* GdAlO3 perovskite: DFT (r2SCAN) largest spin moment on one atom 6.754 μB; vs experiment: ordered moment 6.1 μB (for Gd, below 0.83 of the Néel temperature, neutron diffraction)
* cobalt platinum oxide CoPt2O6, slab model of the (10-10) surface, thickness ≈ 13 Å, indices referred to the ordered cell, S substituted for the outermost O: DFT-PBEsol largest spin moment on one atom 2.572 μB
* trigonal Al2AsSb [P3m1], neutral missing Sb atom (site 1 of 2), supercell size: 32 atoms: r2SCAN+D3(BJ)-ATM largest spin moment on one atom 0.172 μB
* hexagonal yttrium cobalt aluminum sulfide Y3CoAlS7 [P6_3]: hybrid DFT (HSE06) largest spin moment on one atom 1.027 μB
* triclinic thallium chromium selenide TlCr5Se8 [P-1]: TM largest spin moment on one atom 3.026 μB
* rhombohedral CaCu3SiGe3O12 [R-3]: DFT (LDA) largest spin moment on one atom 0.579 μB
* PuCl3 [P63/m]: LDA+U largest spin moment on one atom 4.777 μB
* triclinic barium lanthanum ruthenium oxide Ba2LaRuO6 [P-1], Mg incorporated on the La sublattice, substituted fraction x = 1/4: N12 (remark: not the ground state; doubtful: differences from other cells or methods may come from unequal k-meshes, smearings or other settings) largest spin moment on one atom 1.775 μB
* (1 0 0) tetragonal rubidium manganese bromide Rb3Mn2Br7 surface [I4/mmm], 7.9 Å thick film: DFT (LDA) (remark: not the ground state) largest spin moment on one atom 4.567 μB
* RbCuCl3 [I4/mmm], neutral Rb vacancy, 40-atom cell: r2SCAN+D4 (remark: doubtful) largest spin moment on one atom 0.280 μB
* cubic barium chromium niobium oxide Ba2CrNbO6 [Fm-3m]: r2SCAN+rVV10 (remark: not the ground state) largest spin moment on one atom 2.521 μB
* tetragonal Na2MnSiSe4 [P-4]: mTASK largest spin moment on one atom 4.563 μB
* rhombohedral vanadium telluride VTe2 [R3m]: HSE06+D3(BJ) largest spin moment on one atom 1.448 μB
* (1 1 0) cubic barium iron bismuth oxide Ba2FeBiO6 surface [Fm-3m], 5.8 Å thick film: DFT (r2SCAN) (remark: not the ground state) largest spin moment on one atom 2.184 μB
* trigonal GaAl5P4As2 [P3m1], neutral missing P atom (site 4 of 4), supercell size: 36 atoms: DFT (r2SCAN) largest spin moment on one atom 0.105 μB
* orthorhombic titanium chromium nitride Ti3CrN4 [Pmmm], neutral H interstitial, supercell size: 32 atoms: hybrid DFT (HSE06) largest spin moment on one atom 2.381 μB